{"formula": "TiSi₂ (titanium silicide)", "sg": "#70", "case": "one extra Cl atom, on the Si sublattice, displacing the host Si, axes ordered a < b < c", "xc": "RPBE + defect scattering theory", "remark": "not checked against measurements; less reliable, as a host atom has left its site", "average residual resistivity per at.% over crystal directions, dilute limit [μΩ cm per at.%]": 20.7}
{"formula": "intermetallic IrAl", "sg": "#221", "case": "vacancy-mediated migration of Os, from substitutional Os on the Al sublattice plus an Al vacancy, the most stable pair having Os on an Ir site", "xc": "optB86b-vdW on r2SCAN geometries", "remark": "the same calculation in r2SCAN missed its lab check; an upper bound", "Q at fixed vacancy concentration [eV]": 1.58}
{"formula": "beta-Si₃N₄", "case": "vacancy–H complex (V_Si–Hᵢ), spin magnetic moments of 0 and 1 μB in charge states -1 and -2, respectively, metastable in charge state -1", "xc": "HISS", "remark": "one charge is never the lowest (negative U); such values missed their lab check", "vertical emission energy for recombination of a conduction band electron with the defect in charge state -1 [eV]": 3.41, "E_abs for electron photoemission to the conduction band from q = -2 (vertical) [eV]": 5.44, "photon energy of vertical emission on hole capture at charge -2, if radiative [eV]": 1.18, "vertical optical ionization energy, hole to the valence band, initial charge state -1 [eV]": 3.22}
{"formula": "Ru(acac)3* -> Ru(acac)2* + acac* on Ru(10-15), NH precoverage 5.9 per nm²", "case": "1.69 nm² cell, acac: acetylacetonate", "xc": "rev-vdW-DF2", "remark": "this method missed its lab check on clean surfaces' barriers; the layer rearranges into a higher form than its reference, and a lower one may exist; the search may have missed a lower arrangement of the layer; the clean surface was searched harder than the layer", "ETS(covered) − ETS(clean), both relative to the gas phase [eV]": 2.78}
{"formula": "elementary step Ir(CH₂CHCH₂)₃* → Ir(CH₂CHCH₂)₂* + CH₂CHCH₂* on Ir(111) in the presence of 1.9 preadsorbed CH₂CHCH₂ per nm²", "case": "lateral cell area: 1.61 nm²", "xc": "harmonic transition-state theory on r2SCAN+rVV10//rev-vdW-DF2", "remark": "the same calculation in rev-vdW-DF2 missed its lab check on clean surfaces' barriers; may be too fast, as any rise to the separated fragments isn't counted", "log10(k1/s⁻¹), forward step, T = 200 °C": 6.3, "log10(k1/s⁻¹), forward step, T = 300 °C": 7.6, "log10(k1/s⁻¹), forward step, T = 400 °C": 8.5}
{"formula": "LiF(100)", "case": "ligand transfer F* + In(CH3)3 → CH3* + InF(CH3)2, which hands CH3 to a top Li atom (originally bonded to 5 F), A = 1.18 nm² per surface cell", "xc": "RPBE//r2SCAN+rVV10", "remark": "not checked against measurements", "ΔE_ads before reaction (negative if bound) [eV]": 0.24}
{"formula": "gaseous Cr(C2H4)(CO)4", "case": "name: tetracarbonyl(ethylene)chromium", "xc": "binary-encounter-Bethe (BEB) theory on G0W0 levels//ωB97X-D3(BJ)", "remark": "not checked against measurements", "maximum total electron-impact ionization cross section [Å²]": 22.1, "peak position of the electron-impact ionization cross section [eV]": 88}
{"formula": "CH₃OH/Rh(100)", "xc": "rev-vdW-DF2", "remark": "this method missed its lab check on binding energies", "harmonic ΔG_ads at 200 °C, 10 Pa [eV]": 0.48, "harmonic ΔG_ads at 300 °C, 10 Pa [eV]": 0.71, "harmonic ΔG_ads at 400 °C, 10 Pa [eV]": 0.93}
{"formula": "short-circuited TaN(111)/Hf₀.₅Zr₀.₅O₂(001)/TaN(111) capacitor with a polar Pca2_1 film and Ta-terminated electrodes", "case": "8 cation planes thick, ordered alloy, rock-salt TaN strained to fit the film, abrupt single-domain model, polarization counted from cubic fluorite, with 1/2 F added for each outermost cation at its top interface", "xc": "PBEsol with a finer k-mesh on r2SCAN+rVV10 geometries", "remark": "not checked against measurements; an electrode reconstructed", "Eup − E_down per unit area [J m⁻²]": -0.07}
{"formula": "Ga-doped monoclinic Hf₀.₂₅Zr₀.₇₅O₂ (P21/c) with Ga on 12.5% of cation sites and charge-compensating vacancies on 3.12% of O sites", "case": "zero pressure, one Zr₂₁Hf₇Ga₄O₆₂ SQS", "xc": "r2SCAN+rVV10", "average Born effective charge of Ga [e]": 3.51, "average Born effective charge of Zr [e]": 5.20, "average Born effective charge of Hf [e]": 5.10, "average Born effective charge of O [e]": -2.56}
{"formula": "MgCl₂(10-14)", "case": "reaction Mg(CNCH3)* + CNCH3(g) → Mg(CNCH3)2* at a top Mg atom (originally bonded to 5 Cl), A = 1.56 nm² per surface cell", "xc": "RPBE//r2SCAN+rVV10", "remark": "not checked against measurements; a state may be metastable", "energy change on ligand uptake [eV]": 0.17}
{"formula": "glassy phosphosilicate network of composition Si₃₂P₄O₇₄ with 0.125 P atoms per Si", "case": "reaction Si-O + CH3OH → Si-OCH3 + H-O of one molecule with one Si-O bond, at the top of the reaction barrier for one typical 1.61 Å bond, first shell of attacked Si: 4 O, of departing O: 2 Si, starting angle at O 162°", "xc": "r2SCAN+rVV10", "remark": "the glass is a bond-switching model", "partial charge of the attacked silicon from Bader analysis [e]": 3.26, "Bader charge of the leaving oxygen [e]": -1.50, "Bader charge on the O atom of the molecule [e]": -1.36, "Bader charge q(H) of the transferred atom [e]": 0.65}
{"formula": "amorphous oxide of In and Ga in the atomic ratio 3:1", "case": "O atom (of a hydroxyl; neighbours In at 2.17 Å (which has 6 O), In at 2.20 Å (6 O); H at 0.972 Å; 0.97 Å from the defect) at interstitial H (charge -1; as a hydroxyl; nearest metals In at 2.4 Å, In at 2.6 Å, In at 2.8 Å, In at 2.8 Å and In at 3.5 Å)", "xc": "HSE06 ΔSCF on r2SCAN geometries", "remark": "a learned potential made the glass; it may ionize in a larger cell; metals trap two of the electrons, and in HSE06 such forms are almost never as stable as charge +1; includes a lasting rearrangement of the glass; without the cell's charged background, about 0.2 eV higher per unit of positive charge", "O 1s binding energy relative to the average for oxygen in the defect-free film [eV]": 1.39}
{"formula": "clean Ta(110) surface", "case": "Cl atom (bonded to 3 Ta of the surface) of the adsorbed product of the step SiH2Cl2 → SiH2Cl* + Cl*, at a coverage of 0.81/nm²", "xc": "PBEsol ΔSCF on r2SCAN+rVV10 geometries", "remark": "not checked against measurements; the product may have lower forms", "ΔBE(Cl 2p3/2) vs. Cl bonded to Si in SiH₂Cl₂(g) (adsorbate-free surface work function Φ added) [eV]": -1.82}
{"formula": "Ti₅Si₃ (titanium silicide)", "sg": "#193", "case": "vacancy-mediated migration of Rh, substituting for Ti, as a complex with a vacant Ti site", "xc": "RPBE on r2SCAN geometries", "remark": "not checked against measurements", "solute–vacancy binding energy (positive = attractive) [eV]": 0.27}
{"formula": "O vacancy near the interface of amorphous HfO₂ on monolayer WSe₂", "case": "2.5 Å from interface 1 on the amorphous HfO₂ side, site bound to 3 Hf, Fermi energy at the valence band edge of the WSe₂ monolayer, chemical potential from molecular O₂", "xc": "HSE06+D3(BJ)", "remark": "one site in one model; the defect moves or rebonds away from this site; a lower structure may be missing; not checked against measurements", "defect formation energy E_f for q = +2 [eV]": 2.64}